Relaxed structures from a DFT study of the aqueous equilibrium [Hg(C6H5N3)(H2O)5]²⁺ ⇌ [Hg(C6H5N3)(OH)(H2O)]⁺ + 3 H2O + H⁺; ligand, in any protonation state: benzotriazole

They can include metastable forms and fragments. Learned potentials proposed many of the starting structures.

A dissolved species (6 C, 15 H, 1 Hg, 3 N and 5 O atoms, charge +2, singlet), relaxed in B3LYP-D4 in a continuum of water:
30
pbc="F F F"
Hg -1.246 -1.025 0.565
C 1.098 2.401 -0.833
C 2.257 2.952 -1.403
C 3.254 2.047 -1.734
C 3.114 0.649 -1.513
C 1.97 0.106 -0.951
C 0.954 1.016 -0.611
N -0.289 0.847 -0.05
N -0.892 1.994 0.079
N -0.08 2.927 -0.381
H 2.359 4.024 -1.571
H 4.18 2.417 -2.181
H 3.936 -0.011 -1.797
H 1.852 -0.965 -0.78
O -2.533 -2.908 0.901
O -1.617 -0.742 3.035
O 0.656 -2.502 1.233
O -3.535 0.076 0.319
O -1.045 -2.055 -1.75
H -0.38 3.904 -0.365
H -2.103 -3.69 0.513
H -2.598 -3.098 1.853
H -0.76 -0.788 3.489
H -1.93 0.164 3.195
H 0.502 -2.85 2.127
H 1.459 -1.962 1.312
H -4.062 -0.116 1.112
H -3.379 1.034 0.353
H -0.944 -1.322 -2.379
H -0.195 -2.524 -1.788

A dissolved species (6 C, 13 H, 1 Hg, 3 N and 4 O atoms, charge +2, singlet), relaxed in B3LYP-D4 in a continuum of water:
27
pbc="F F F"
Hg -0.536 -1.142 -1.472
C 0.317 0.248 1.24
C 0.923 1.407 0.726
C 1.429 2.296 1.66
C 1.342 2.051 3.059
C 0.745 0.911 3.573
C 0.231 0.01 2.626
N -0.417 -1.191 2.712
N -0.716 -1.679 1.525
N -0.283 -0.831 0.635
H 0.983 1.585 -0.349
H 1.911 3.215 1.318
H 1.76 2.789 3.746
H 0.674 0.718 4.644
O 1.871 -0.679 -2.148
O -1.114 0.979 -2.546
O -2.968 -1.77 -1.598
O -0.527 -2.239 -3.43
H -0.676 -1.719 3.548
H 2.432 -0.841 -1.372
H 1.942 0.278 -2.301
H -0.707 1.703 -2.042
H -0.703 1.026 -3.425
H -3.23 -2.165 -0.75
H -3.486 -0.951 -1.657
H -1.366 -2.112 -3.907
H 0.169 -1.896 -4.018

A dissolved species (6 C, 11 H, 1 Hg, 3 N and 3 O atoms, charge +2, singlet), relaxed in B3LYP-D4 in a continuum of water:
24
pbc="F F F"
Hg -0.689 -1.36 -1.55
C -0.655 2.266 0.737
C -0.172 3.044 1.802
C 0.806 2.451 2.584
C 1.293 1.139 2.327
C 0.816 0.372 1.277
C -0.177 0.966 0.48
N -0.873 0.524 -0.621
N -1.712 1.433 -1.039
N -1.59 2.471 -0.24
H -0.548 4.049 1.993
H 1.221 3.007 3.428
H 2.066 0.729 2.981
H 1.182 -0.635 1.069
O 1.581 -2.06 -2.079
O -1.29 -2.998 -2.893
O -0.583 -2.997 0.266
H -0.519 -3.379 -3.352
H 2.179 -1.735 -1.384
H 0.063 -3.691 0.051
H -1.898 -2.701 -3.594
H 1.893 -1.632 -2.895
H -2.17 3.296 -0.405
H -0.224 -2.558 1.056

A dissolved species (6 C, 9 H, 1 Hg, 3 N and 2 O atoms, charge +2, singlet), relaxed in B3LYP-D4 in a continuum of water:
21
pbc="F F F"
Hg -2.309 -1.005 -0.149
C 0.836 1.5 1.237
C 2.172 1.931 1.242
C 3.024 1.255 0.383
C 2.574 0.193 -0.451
C 1.256 -0.232 -0.455
C 0.387 0.449 0.412
N -0.957 0.321 0.684
N -1.343 1.19 1.584
N -0.286 1.891 1.916
H 2.508 2.745 1.884
H 4.076 1.544 0.341
H 3.296 -0.3 -1.105
H 0.902 -1.046 -1.088
O -1.359 -2.193 -2.085
O -3.973 -2.237 -0.617
H -4.034 -2.423 -1.574
H -0.885 -1.555 -2.646
H -0.382 2.632 2.615
H -0.67 -2.806 -1.778
H -4.831 -1.856 -0.349

A dissolved species (6 C, 13 H, 1 Hg, 3 N and 4 O atoms, charge +2, singlet), relaxed in B3LYP-D4 in a continuum of water:
27
pbc="F F F"
Hg -0.543 -1.087 -1.471
C 0.303 0.291 1.25
C 0.856 1.481 0.745
C 1.355 2.368 1.684
C 1.31 2.093 3.079
C 0.765 0.924 3.586
C 0.259 0.025 2.633
N -0.345 -1.2 2.71
N -0.655 -1.676 1.521
N -0.273 -0.796 0.638
H 0.881 1.683 -0.327
H 1.796 3.31 1.349
H 1.72 2.832 3.772
H 0.727 0.709 4.654
O 1.863 -0.606 -2.143
O -1.126 0.992 -2.595
O -2.961 -1.727 -1.641
O -0.487 -2.205 -3.427
H -0.567 -1.752 3.542
H 2.4 -1.406 -2.018
H 2.213 0.027 -1.494
H -0.689 1.727 -2.132
H -0.745 1.001 -3.489
H -3.248 -2.101 -0.792
H -3.48 -0.911 -1.738
H -1.379 -2.266 -3.813
H 0.052 -1.729 -4.084

A dissolved species (6 C, 13 H, 1 Hg, 3 N and 4 O atoms, charge +2, singlet), relaxed in B3LYP-D4 in a continuum of water:
27
pbc="F F F"
Hg -0.54 -1.101 -1.452
C 0.316 0.257 1.278
C 0.896 1.437 0.78
C 1.404 2.313 1.724
C 1.342 2.038 3.119
C 0.769 0.879 3.619
C 0.254 -0.01 2.661
N -0.374 -1.223 2.731
N -0.683 -1.691 1.539
N -0.277 -0.817 0.66
H 0.936 1.638 -0.292
H 1.868 3.245 1.395
H 1.76 2.767 3.816
H 0.716 0.663 4.686
O 1.914 -0.753 -2.016
O -1.092 0.966 -2.61
O -2.962 -1.726 -1.628
O -0.497 -2.236 -3.401
H -0.612 -1.772 3.56
H 2.3 -0.26 -1.274
H 1.983 -0.147 -2.772
H -0.568 1.691 -2.23
H -0.81 0.913 -3.539
H -3.25 -2.107 -0.782
H -3.476 -0.907 -1.715
H -1.386 -2.264 -3.798
H 0.069 -1.793 -4.058

A dissolved species with 12 outer waters (6 C, 39 H, 1 Hg, 3 N and 17 O atoms, charge +2, singlet), relaxed in B3LYP-D4 in a continuum of water:
66
pbc="F F F"
Hg -0.831 -0.571 -0.443
C 1.54 2.663 -2.207
C 2.714 3.156 -2.802
C 3.718 2.226 -3.021
C 3.571 0.855 -2.667
C 2.414 0.369 -2.081
C 1.391 1.307 -1.853
N 0.139 1.192 -1.307
N -0.461 2.35 -1.304
N 0.356 3.237 -1.837
H 2.822 4.207 -3.073
H 4.654 2.551 -3.48
H 4.399 0.171 -2.867
H 2.291 -0.678 -1.808
O -2.164 -2.159 0.448
O -0.489 0.461 1.848
O 1.105 -2.087 0.124
O -3.079 0.675 -0.937
O -0.943 -1.73 -2.735
H 0.05 4.237 -1.921
H -2.492 -2.717 -0.318
H -1.599 -2.736 1.035
H -0.237 -0.258 2.482
H -1.322 0.83 2.226
H 0.723 -2.676 0.812
H 1.809 -1.546 0.566
H -3.607 0.419 -0.149
H -2.835 1.605 -0.802
H -0.849 -0.996 -3.389
H -0.094 -2.238 -2.746
O -0.411 -3.412 2.008
H -0.452 -4.308 2.374
H -0.265 -2.786 2.768
O -2.964 -3.292 -1.802
H -2.283 -2.785 -2.309
H -2.755 -4.227 -1.952
O -0.398 5.875 -2.061
H -1.283 6.016 -2.435
H -0.417 6.331 -1.204
O -0.695 0.422 -4.425
H -0.846 0.233 -5.364
H 0.214 0.76 -4.389
O -1.724 -0.132 5.312
H -2.389 -0.66 5.779
H -2.214 0.319 4.584
O 0.076 -1.441 3.714
H 1.023 -1.333 3.977
H -0.498 -1.053 4.418
O -2.847 1.116 3.101
H -3.244 1.999 3.143
H -3.443 0.571 2.529
O -4.156 -0.484 1.346
H -3.535 -1.222 1.145
H -5.031 -0.885 1.458
O 2.983 -0.539 1.347
H 2.65 0.398 1.359
H 3.848 -0.51 0.911
O 2.771 -1.134 4.04
H 3.245 -1.952 4.257
H 2.956 -0.973 3.083
O 1.331 -3.186 -2.362
H 2.128 -2.864 -2.81
H 1.388 -2.826 -1.443
O 1.82 1.885 1.609
H 1.808 2.466 0.834
H 0.913 1.493 1.665

A dissolved species with 12 outer waters (6 C, 37 H, 1 Hg, 3 N and 16 O atoms, charge +2, singlet), relaxed in B3LYP-D4 in a continuum of water:
63
pbc="F F F"
Hg 0.208 -1.087 0.218
C 0.558 1.323 2.254
C 1.748 1.91 1.788
C 2.136 3.081 2.417
C 1.379 3.659 3.475
C 0.208 3.085 3.942
C -0.19 1.897 3.305
N -1.255 1.058 3.466
N -1.202 0.059 2.616
N -0.128 0.195 1.882
H 2.323 1.462 0.979
H 3.052 3.581 2.096
H 1.738 4.584 3.931
H -0.376 3.522 4.753
O 2.816 -1.523 0.398
O 0.911 0.687 -1.346
O -2.294 -0.689 -0.637
O 0.223 -2.799 -1.072
H -2.088 1.115 4.127
H 2.923 -2.239 -0.274
H 3.128 -1.885 1.241
H 0.485 1.576 -1.273
H 1.888 0.811 -1.291
H -2.773 -1.133 0.096
H -2.402 0.281 -0.456
H -0.387 -2.614 -1.843
H 1.156 -2.965 -1.432
O -3.471 1.126 4.977
H -3.397 0.63 5.807
H -4.139 0.631 4.432
O 3.613 -5.545 -2.657
H 4.384 -5.859 -2.157
H 2.954 -6.251 -2.554
O -3.365 -1.613 1.795
H -3.273 -2.55 2.027
H -2.588 -1.165 2.2
O -0.503 2.986 -1.532
H -0.129 3.875 -1.434
H -0.684 2.86 -2.502
O 3.052 -1.054 -3.565
H 2.134 -0.792 -3.79
H 3.325 -0.42 -2.869
O 2.689 -3.1 -1.815
H 2.872 -2.439 -2.534
H 3.027 -3.978 -2.115
O -1.541 -1.98 -2.88
H -1.999 -1.481 -2.158
H -2.199 -2.574 -3.271
O -2.48 1.938 0.026
H -3.325 2.361 -0.188
H -1.808 2.41 -0.522
O -0.9 2.339 -4.145
H -0.521 1.426 -4.152
H -1.832 2.229 -4.386
O 3.612 0.506 -1.25
H 3.545 -0.153 -0.52
H 4.257 1.17 -0.967
O 0.347 -0.136 -3.849
H -0.33 -0.832 -3.711
H 0.55 0.164 -2.926
O -5.196 -0.168 3.313
H -5.836 -0.754 3.746
H -4.63 -0.76 2.765
